Calculated properties

trigonal Te (space group P3121), (0001) surface, 8.0 Å film; PBEsol (remark: doubtful: it includes the strain energy of another functional's geometry); γ$_{surf}$: 0.61 J m-2
Cs2CdF4 (space group I4/mmm); PBE; theoretical energy gap: 4.03 eV
Ta2W3Mo (space group Cmm2); PBEsol; cell length a: 3.175 angstrom; lattice constant b: 4.545 angstrom; unit-cell edge length c: 13.49 angstrom
Tl3AsSe3 (space group R3m), (11-20) surface, 14.7 Å film; PBEsol; theoretical energy gap: 0.81 eV; vs experimental value: bulk Tl3AsSe3 (R3m): band gap = 1.3 eV
ScIn3O6 (space group R3), neutral Sc interstitial, 30-atom cell, from the pure elements; LDA (remark: doubtful: it includes the strain energy of another functional's geometry); ΔE$_{f}$: -1.53 eV
ZrMoS4 (space group P-6m2), Br substituting for S (next to 3 Zr), 1 in 16; PBE (remark: doubtful); DOS within ~0.4 eV of E$_{F}$: 0.259 states/eV per atom
Ti2NbN3 (space group I4/mmm); revPBE; DOS within ~0.2 eV of E$_{F}$: 0.444 states/eV per atom
AgNO$_{3}$ (lunar caustic) (space group R3c, rhombohedral); PBE; theoretical largest eigenvalue gap in the neighborhood of the Fermi level: 1.686 eV; theoretical energy separation between the highest filled and lowest empty states: 1.686 eV
Fe$_{6}$PtPd (space group P4/mmm, tetragonal), Pt$_\text{Pd}$[0], 32 atoms/cell; PBEsol; mean outward displacement of first-shell atoms from the defect site: 0.001 angstrom; largest atomic shift in the host crystal: 0.010 angstrom
Y$_{2}$ScAlGa$_{4}$N$_{8}$ (space group C2/m, monoclinic); PBEsol; ρ$_{calc}$: 6.100 g/cm3; nearest-neighbor distance averaged over all atoms: 2.110 angstrom; cell length a: 20.20 angstrom; lattice constant b: 3.106 angstrom; unit-cell edge length c: 5.615 angstrom; cell angle beta (conventional cell): 98.08 °
Ge$_{2}$TeSe, two-dimensional crystal; HSE06; theoretical energy gap: 1.33 eV
LiTaO3 (space group C2/m); r2SCAN; theoretical energy gap: 4.70 eV; vs experimental value: LiTaO3 (R3c): band gap = 4.6 eV